Calculated properties

compound	space group	theory	remark	result
Mn1 Se7 Y4	Cm, monoclinic	r²SCAN+rVV10	-	second-order elastic constant C11 105 GPa; second-order elastic constant C12 41.3 GPa; second-order elastic constant C13 49.5 GPa; second-order elastic constant C22 136 GPa; second-order elastic constant C23 41.6 GPa; second-order elastic constant C33 111 GPa
Al2 Hf1 Sc5	Pbam, orthorhombic	r²SCAN	-	second-order elastic constant C11 143 GPa; second-order elastic constant C12 22.2 GPa; second-order elastic constant C13 46.4 GPa; second-order elastic constant C22 138 GPa; second-order elastic constant C23 45.7 GPa; second-order elastic constant C33 120 GPa
Y2BiO2	I4/mmm	r²SCAN	-	second-order elastic constant C11 146 GPa; second-order elastic constant C12 72.0 GPa; second-order elastic constant C13 35.7 GPa; second-order elastic constant C33 119 GPa; second-order elastic constant C44 22.4 GPa; second-order elastic constant C66 62.1 GPa
Sb2Br9	P-3m1	r²SCAN+rVV10	elastically unstable	second-order elastic constant C11 22.8 GPa; second-order elastic constant C12 11.8 GPa; second-order elastic constant C13 5.0 GPa; second-order elastic constant C33 13.0 GPa; second-order elastic constant C44 -4.5 GPa; second-order elastic constant C14 -5.6 GPa
KCu4S3	P4/mmm	r²SCAN	-	second-order elastic constant C11 98.9 GPa; second-order elastic constant C12 21.5 GPa; second-order elastic constant C13 40.7 GPa; second-order elastic constant C33 69.5 GPa; second-order elastic constant C44 19.3 GPa; second-order elastic constant C66 18.6 GPa
Fe1 O8 P2 Te1	P-1, triclinic	r²SCAN+U	-	second-order elastic constant C11 54.7 GPa; second-order elastic constant C12 -3.0 GPa; second-order elastic constant C13 14.3 GPa; second-order elastic constant C22 27.4 GPa; second-order elastic constant C23 9.3 GPa; second-order elastic constant C33 85.2 GPa
C9H16B9CoP2	P-1, triclinic	r²SCAN+rVV10	-	second-order elastic constant C44 4.6 GPa; second-order elastic constant C55 8.0 GPa; second-order elastic constant C66 5.9 GPa; second-order elastic constant C14 0.8 GPa; second-order elastic constant C15 1.0 GPa; second-order elastic constant C16 -1.4 GPa
claudetite (As2O3)	P2_1/c, monoclinic	r²SCAN+rVV10	-	second-order elastic constant C11 81.6 GPa; second-order elastic constant C12 4.3 GPa; second-order elastic constant C13 5.3 GPa; second-order elastic constant C22 38.3 GPa; second-order elastic constant C23 16.0 GPa; second-order elastic constant C33 35.4 GPa
Cr2As3	C2/m	r²SCAN	-	second-order elastic constant C11 178 GPa; second-order elastic constant C12 60.3 GPa; second-order elastic constant C13 23.7 GPa; second-order elastic constant C22 137 GPa; second-order elastic constant C23 44.7 GPa; second-order elastic constant C33 192 GPa
Ni2TaGa	P63/mmc	r²SCAN	-	second-order elastic constant C11 347 GPa; second-order elastic constant C12 160 GPa; second-order elastic constant C13 127 GPa; second-order elastic constant C33 395 GPa; second-order elastic constant C44 86.8 GPa
Ag1 Au4 In1 Mg2	R-3m, rhombohedral	r²SCAN	-	second-order elastic constant C11 157 GPa; second-order elastic constant C12 86.1 GPa; second-order elastic constant C13 71.0 GPa; second-order elastic constant C33 165 GPa; second-order elastic constant C44 17.4 GPa; second-order elastic constant C14 -23.2 GPa
Ba1 O8 P2 V1	P-1, triclinic	r²SCAN+U	-	second-order elastic constant C45 -8.8 GPa; second-order elastic constant C46 7.3 GPa; second-order elastic constant C56 -0.8 GPa
O6 Rh1 Sb1 Sr2	P2_1/c, monoclinic	r²SCAN	-	second-order elastic constant C11 255 GPa; second-order elastic constant C12 134 GPa; second-order elastic constant C13 127 GPa; second-order elastic constant C22 250 GPa; second-order elastic constant C23 91.9 GPa; second-order elastic constant C33 287 GPa
Mg3NiO4	Pm-3m	r²SCAN+U	-	second-order elastic constant C11 328 GPa; second-order elastic constant C12 97.9 GPa; second-order elastic constant C44 139 GPa
Nowotny–Juza LiZnN	-	r²SCAN	-	second-order elastic constant C11 298 GPa; second-order elastic constant C12 43.8 GPa; second-order elastic constant C44 78.2 GPa
Ba2 Co2 Ge2 N1	P-1, triclinic	r²SCAN	-	second-order elastic constant C45 1.5 GPa; second-order elastic constant C46 8.4 GPa; second-order elastic constant C56 -5.4 GPa
Cr1 Ge1 V6	Amm2, orthorhombic	r²SCAN	-	second-order elastic constant C11 287 GPa; second-order elastic constant C12 157 GPa; second-order elastic constant C13 158 GPa; second-order elastic constant C22 290 GPa; second-order elastic constant C23 164 GPa; second-order elastic constant C33 288 GPa
Au3 Cu4 Ni1	I4/mmm, tetragonal	r²SCAN	-	second-order elastic constant C11 218 GPa; second-order elastic constant C12 144 GPa; second-order elastic constant C13 147 GPa; second-order elastic constant C33 189 GPa; second-order elastic constant C44 68.1 GPa; second-order elastic constant C66 71.4 GPa
Ir1 La6 S2 Se3	C2/m, monoclinic	r²SCAN+rVV10	-	second-order elastic constant C44 66.4 GPa; second-order elastic constant C55 29.1 GPa; second-order elastic constant C66 29.2 GPa; second-order elastic constant C15 9.3 GPa; second-order elastic constant C25 -7.7 GPa; second-order elastic constant C35 -5.8 GPa
Ca2 Hf1 P4 Ta1	P2/m, monoclinic	r²SCAN	-	second-order elastic constant C11 185 GPa; second-order elastic constant C12 45.2 GPa; second-order elastic constant C13 60.2 GPa; second-order elastic constant C22 184 GPa; second-order elastic constant C23 60.4 GPa; second-order elastic constant C33 169 GPa
Cu3 O7 Sr2 Y1	Pmmm, orthorhombic	r²SCAN	-	second-order elastic constant C11 252 GPa; second-order elastic constant C12 129 GPa; second-order elastic constant C13 70.8 GPa; second-order elastic constant C22 282 GPa; second-order elastic constant C23 72.4 GPa; second-order elastic constant C33 208 GPa
Cr1 O8 P2 Sr1 Zn1	P-1, triclinic	r²SCAN+U	-	second-order elastic constant C45 4.7 GPa; second-order elastic constant C46 2.9 GPa; second-order elastic constant C56 6.8 GPa
S1 Sc3	Cmcm, orthorhombic	r²SCAN	-	second-order elastic constant C44 32.1 GPa; second-order elastic constant C55 82.2 GPa; second-order elastic constant C66 53.3 GPa
Er4 In1 Rh1	F-43m, cubic	r²SCAN	-	second-order elastic constant C11 118 GPa; second-order elastic constant C12 45.8 GPa; second-order elastic constant C44 35.6 GPa
Rh2 Ti2 Zn3	C2/m, monoclinic	r²SCAN	-	second-order elastic constant C11 222 GPa; second-order elastic constant C12 106 GPa; second-order elastic constant C13 86.6 GPa; second-order elastic constant C22 283 GPa; second-order elastic constant C23 71.8 GPa; second-order elastic constant C33 221 GPa
Al2 Ba3 Si4	C2/m, monoclinic	r²SCAN	-	second-order elastic constant C46 -2.4 GPa
Ga1 In1 Pd2 Sr1	P4/nmm, tetragonal	r²SCAN	-	second-order elastic constant C11 110 GPa; second-order elastic constant C12 57.9 GPa; second-order elastic constant C13 73.6 GPa; second-order elastic constant C33 107 GPa; second-order elastic constant C44 27.5 GPa; second-order elastic constant C66 16.1 GPa
Cu3 Pd2 Pt3	C2/m, monoclinic	r²SCAN	-	second-order elastic constant C44 89.9 GPa; second-order elastic constant C55 90.6 GPa; second-order elastic constant C66 32.8 GPa; second-order elastic constant C15 -1.9 GPa; second-order elastic constant C25 -12.9 GPa; second-order elastic constant C35 11.5 GPa
Au1 Bi1 Pd3	P2_1/m, monoclinic	r²SCAN	-	second-order elastic constant C44 25.4 GPa; second-order elastic constant C55 25.5 GPa; second-order elastic constant C66 28.3 GPa; second-order elastic constant C15 -5.2 GPa; second-order elastic constant C25 3.4 GPa; second-order elastic constant C35 0.4 GPa
Sc5 Te2	Cmcm, orthorhombic	r²SCAN	-	second-order elastic constant C44 32.4 GPa; second-order elastic constant C55 66.3 GPa; second-order elastic constant C66 32.0 GPa
Ge1 K1 Te3	P-1, triclinic	r²SCAN+rVV10	-	second-order elastic constant C11 39.1 GPa; second-order elastic constant C12 11.2 GPa; second-order elastic constant C13 11.3 GPa; second-order elastic constant C22 25.8 GPa; second-order elastic constant C23 11.3 GPa; second-order elastic constant C33 33.0 GPa
SrCuRuO6	C2	r²SCAN	-	second-order elastic constant C46 -8.2 GPa